{"compound": "glassy InGaZnO4", "system": "reaction Ga-O + NH3 → Ga-NH2 + H-O of one molecule with one Ga-O bond, at one 1.85 Å bond picked for a low product, with the attacked Ga bonded to 5 O, and the leaving O to 1 Ga and 2 In at angles of 97° and 150° to the bond, with the molecule beside it, before it reacts", "method": "r2SCAN+rVV10", "remark": "a learned potential made the glass; other bonds change too", "QTAIM charge of the attacked Ga center [e]": 1.92, "net Bader charge on the departing O [e]": -1.31, "partial charge (Bader) on the molecule's N [e]": -1.32, "Bader charge on the transferred H atom [e]": 0.42}